Calculated properties

- TiTaC2 (titanium tantalum carbide) (R-3m, #166), (11-20) surface, film 7.7 angstroms in thickness: DFT (PBE) density of states within about 0.2 eV of the Fermi level 0.342 states/eV per atom
- Ta-Ru-Al compound TaRu2Al (P4/mmm, #123), (110) surface, film 4.4 angstroms in thickness: DFT (PBEsol) density of states within about 0.2 eV of the Fermi level 0.916 states/eV per atom
- Mn-Fe compound MnFe (Pm-3m, #221), (110) surface, film 5.9 angstroms in thickness: DFT (PBEsol) density of states within about 0.2 eV of the Fermi level 1.525 states/eV per atom, spin polarisation near the Fermi level 25.23 %
- TaGe2 (tantalum germanide) (P6222, #180), (0001) surface, film 11.3 angstroms in thickness: optB88-vdW density of states within about 0.2 eV of the Fermi level 0.714 states/eV per atom